Calculations on the reaction O-SnBr3* + NH3 → O-SnBr2(NH2)* + HBr (co-reactant's ligand exchange; following O-H* + SnBr4 → O-SnBr3* + HBr; the grafted Sn is bonded to one O of the surface) on α-cristobalite SiO$_{2}$(101) surface with 4.9 single silanol groups/nm² (in-plane supercell area of 1.63 nm²) with transition-state theory on HSE06-D3(BJ)//r2SCAN+rVV10 with a ωB97M-V cluster correction (remark: r2SCAN+rVV10 missed its lab check on barriers; the products lie above the transition state) yield a log10 of the rate of crossing the barrier in s⁻¹ (from the gas at 1 Torr, per free site, 300 °C) of -1.8, a log10 of the rate of crossing the barrier in s⁻¹ (from the gas at 1 Torr, per free site, 400 °C) of -1.4, a log10 of the rate constant of crossing the barrier in s⁻¹ (from the adsorbed state, 100 °C) of -6.7, a log10 of the rate constant of crossing the barrier in s⁻¹ (from the adsorbed state, 200 °C) of -2.7, a log10 of the rate constant of crossing the barrier in s⁻¹ (from the adsorbed state, 300 °C) of 0.0 and a log10 of the rate constant of crossing the barrier in s⁻¹ (from the adsorbed state, 400 °C) of 1.8.